With optB88-vdW//rev-vdW-DF2, we obtain for a layer of Mo adatoms on the Mo(110) surface (1.12 nm² cell) (remark: not checked against measurements) a mean formation energy per adsorbate (0.9 per nm², against Mo(s)) of 1.03 eV and a mean formation energy per adsorbate (14.3 per nm², against Mo(s)) of -0.01 eV.

Calculations on an adsorbate layer of SiCl on Si-terminated C54-type TiSi2(111) (1.36 nm² cell) with RPBE//rev-vdW-DF2 (remark: not checked against measurements) yield a mean formation energy per adsorbate (0.7 per nm², against SiH4(g), HCl(g) and H2(g)) of -0.46 eV and a mean formation energy per adsorbate (7.3 per nm², against SiH4(g), HCl(g) and H2(g)) of -0.61 eV.

With RPBE//rev-vdW-DF2, we obtain for an adsorbed (CH3)3CN layer on Si-terminated h-MoSi2(10-11) (1.07 nm² cell) (remark: not checked against measurements) a mean formation energy per adsorbate (0.9 per nm², against CH4(g), NH3(g) and H2(g)) of 3.57 eV, a mean formation energy per adsorbate (1.9 per nm², against CH4(g), NH3(g) and H2(g)) of 3.56 eV, a mean formation energy per adsorbate (2.8 per nm², against CH4(g), NH3(g) and H2(g)) of 3.87 eV and a mean formation energy per adsorbate (3.7 per nm², against CH4(g), NH3(g) and H2(g)) of 4.25 eV.

With r2SCAN+rVV10//rev-vdW-DF2, we obtain for NH adlayer on the Ru(10-15) surface (1.35 nm² cell) (remark: at best metastable in rev-vdW-DF2) a mean formation energy per adsorbate (15.5 per nm², against NH3(g) and H2(g)) of 0.19 eV.